{"compound": "Hg4CdTe5", "space_group": "P3m1", "method": "r2SCAN+rVV10", "net magnetization [μB per atom]": 0.00}
{"compound": "W2N3", "space_group": "Cm", "method": "r²SCAN", "net magnetization [μB per atom]": 0.00}
{"compound": "K2Ag4S3", "space_group": "C2/m", "method": "HSE06", "net magnetization [μB per atom]": 0.00}
{"compound": "Mn3GeO6", "space_group": "R3", "method": "r2SCAN+U", "net magnetization [μB per atom]": 0.30}
{"compound": "BeZnSi2P4", "space_group": "I-4", "method": "r²SCAN", "net magnetization [μB per atom]": 0.00}
{"compound": "Ti2PdCu2", "space_group": "P4/nmm", "method": "r²SCAN", "net magnetization [μB per atom]": 0.00}
{"compound": "A-site-ordered perovskite NdCu3Fe4O12", "method": "r2SCAN+U+rVV10", "remark": "4f moments left out", "net magnetization [μB per atom]": 0.00}
{"compound": "Co2ZnSi", "space_group": "Fm-3m", "method": "r²SCAN", "net magnetization [μB per atom]": 0.00}
{"compound": "NiO(OH)", "space_group": "Cm", "method": "r2SCAN+U", "net magnetization [μB per atom]": 0.25}
{"compound": "V5O12", "space_group": "P21/c", "method": "r2SCAN+U", "remark": "the magnetic order is undecided", "net magnetization [μB per atom]": 0.06}
{"compound": "Y2NiOs3", "space_group": "P63/mmc", "method": "r²SCAN", "net magnetization [μB per atom]": 0.00}
{"compound": "Y6As5Te", "space_group": "C2/m", "method": "r²SCAN", "net magnetization [μB per atom]": 0.00}
{"compound": "Mg2AsF", "space_group": "Pmmn", "method": "r²SCAN", "net magnetization [μB per atom]": 0.00}
{"compound": "Mn5Co6Ga", "space_group": "Cmmm", "method": "r²SCAN", "net magnetization [μB per atom]": 1.67}
{"compound": "Cu7V6O19", "space_group": "P-1", "method": "r2SCAN+U", "net magnetization [μB per atom]": 0.00}
{"compound": "filled skutterudite LaFe4As12", "space_group": "Im-3", "method": "r²SCAN", "net magnetization [μB per atom]": 0.06, "observed": "saturation moment per atom = 0.00353 μB (filled skutterudite)"}
{"compound": "U2N2S", "space_group": "P-3m1", "method": "r²SCAN", "net magnetization [μB per atom]": 0.00}
{"compound": "MnNi3Ga", "space_group": "Immm", "method": "r²SCAN", "net magnetization [μB per atom]": 0.96}
{"compound": "Ca3SbN", "space_group": "Pm-3m", "method": "r²SCAN", "net magnetization [μB per atom]": 0.00}
{"compound": "Sn2Te3", "space_group": "R-3m", "method": "optB86b-vdW", "net magnetization [μB per atom]": 0.00}
{"compound": "Zr3Pd4Sb4", "space_group": "I-42m", "method": "r²SCAN", "net magnetization [μB per atom]": 0.00}
{"compound": "LaIrGe3", "space_group": "I4mm", "method": "r²SCAN", "net magnetization [μB per atom]": 0.00}
{"compound": "BaIn2Sb4", "space_group": "Pnma", "method": "r2SCAN+rVV10", "net magnetization [μB per atom]": 0.00}
{"compound": "CdSnSb2", "space_group": "I-42d", "method": "r2SCAN+rVV10", "net magnetization [μB per atom]": 0.00}
{"compound": "PaCl5", "space_group": "C2/c", "method": "optB86b-vdW", "net magnetization [μB per atom]": 0.00}
{"compound": "CsN2", "space_group": "Immm", "method": "r²SCAN", "net magnetization [μB per atom]": 0.00}
{"compound": "Pr2Co2SnC", "space_group": "Immm", "method": "r²SCAN", "remark": "4f moments left out", "net magnetization [μB per atom]": 0.00}
{"compound": "SrCu2Ga", "space_group": "R-3m", "method": "r²SCAN", "net magnetization [μB per atom]": 0.00}
{"compound": "Rb2KAlO3", "space_group": "C2/m", "method": "r2SCAN+rVV10", "net magnetization [μB per atom]": 0.00}
{"compound": "antifluorite Na2Se", "space_group": "Fm-3m", "method": "r2SCAN+rVV10", "net magnetization [μB per atom]": 0.00}
{"compound": "LiYS2", "space_group": "R-3m", "method": "r2SCAN+rVV10", "net magnetization [μB per atom]": 0.00}
{"compound": "Fe5Si", "space_group": "P-3m1", "method": "r²SCAN", "net magnetization [μB per atom]": 2.08}